First-principles data

We ran optB88-vdW on SnPb₃F₄Br₄ [Cm] (-1.6% uniaxial deformation along [010]) (remark: doubtful: the cells may differ in a second way, such as a distortion that only some of them made, so their differences needn't come from the stated change) and found that its elastic strain energy is 1.858 meV/atom and its uniaxial normal stress (compression negative) is -0.854 GPa.